Calculated properties

## Ir2HgO6 (space group P-31m), neutral Ir self-interstitial (Ir_i), 27-atom cell
DFT-PBEsol results
remark: doubtful: two programs disagree under PBEsol
total spin moment m_s of the cell: 0.000 Bohr magnetons